Computed values

When gaseous Rh(C4H6) (name: (butadiene)rhodium) is calculated with CCSD(T)//ωB97X-D3(BJ) (remark: not checked against measurements; a ground state's spin is unsure), the adiabatic electron affinity is 0.65 eV and the anion vertical detachment energy is 0.83 eV. We ran PBE0-D3(BJ)//ωB97X-D3(BJ) on gaseous As(OEt)3 (name: triethoxyarsine) (remark: not checked against measurements; the ion is at best metastable) and found that its adiabatic electron affinity is -0.17 eV and its anion vertical detachment energy is 1.87 eV. We ran ωB97M-V//ωB97X-D3(BJ) on gaseous FeH2(CO)4 (name: tetracarbonyldihydridoiron) (remark: not checked against measurements; far from the other functionals) and found that its adiabatic electron affinity (the anion is rearranged) is 0.36 eV. When gaseous Rh(OAc) (name: (acetato)rhodium) is calculated with PBE0-D3(BJ)//ωB97X-D3(BJ) (remark: not checked against measurements; a ground state's spin is unsure), the adiabatic electron affinity is 0.98 eV and the anion vertical detachment energy is 1.35 eV. We ran ωB97M-V//ωB97X-D3(BJ) on gaseous ZnMe(NEtMe) (name: (ethylmethylamido)(methyl)zinc) (remark: not checked against measurements; the ion is at best metastable) and found that its adiabatic electron affinity is -0.38 eV and its anion vertical detachment energy is 0.58 eV. When gaseous Al(nBu)Cl2 (name: butyldichloroaluminium) is calculated with B2GP-PLYP-D3(BJ)//ωB97X-D3(BJ) (remark: not checked against measurements), the adiabatic electron affinity is 0.77 eV and the anion vertical detachment energy is 1.89 eV. When gaseous GeH2MeCl (name: chloro(methyl)germane) is calculated with B2GP-PLYP-D3(BJ)//ωB97X-D3(BJ) (remark: not checked against measurements; the ion is at best metastable; a dipole-bound anion wouldn't show in this basis), the adiabatic electron affinity is -0.11 eV. We ran PBE0-D3(BJ)//ωB97X-D3(BJ) on gaseous Si2H5Cl (name: chlorodisilane) (remark: this method's mean absolute error is over its lab check's limit) and found that its adiabatic electron affinity is 0.28 eV. We ran CCSD(T)//ωB97X-D3(BJ) on gaseous Si3H8 (name: trisilane) (remark: not checked against measurements; the ion is at best metastable) and found that its adiabatic electron affinity is -0.18 eV and its anion vertical detachment energy is 0.81 eV. When gaseous Mn(EtCp)2 (name: bis(ethylcyclopentadienyl)manganese) is calculated with B2GP-PLYP-D3(BJ)//ωB97X-D3(BJ) (remark: not checked against measurements; the double hybrid and the other functionals disagree; a ground state's spin is unsure), the adiabatic electron affinity is 1.36 eV.